We ran HSE on schafarzikite-type MnSb2O4 (remark: without scattering by spins) and found that its a-axis lattice thermal conductivity at 300 K (BTE, HSE06) is 1.95 W/(m·K), its κ_lat along the b axis at 300 K from the phonon Boltzmann equation in HSE06 is 1.95 W/(m·K), its c-axis lattice thermal conductivity at 300 K from the Boltzmann transport equation with HSE06 is 3.21 W/(m·K), its average isotopically pure lattice thermal conductivity at 300 K (BTE, HSE06) is 2.38 W/(m·K) and its κ_ph at 300 K along the most thermally conductive direction, from the BTE at the HSE06 level is 3.21 W/(m·K).

We ran HSE on BiAlTeO6 in P312, trigonal and found that its a-axis lattice thermal conductivity at 300 K (BTE, HSE06) is 6.61 W/(m·K), its κ_lat along the b axis at 300 K from the phonon Boltzmann equation in HSE06 is 6.61 W/(m·K), its c-axis lattice thermal conductivity at 300 K from the Boltzmann transport equation with HSE06 is 4.84 W/(m·K), its mean free path above which phonons carry half of the heat at 300 K (Boltzmann transport, HSE06) is 15.8 nm, its average isotopically pure lattice thermal conductivity at 300 K (BTE, HSE06) is 6.05 W/(m·K) and its relative contribution of four-phonon processes to the scattering of heat-carrying modes at 300 K, from the Boltzmann transport equation with HSE06 is 8.7 %.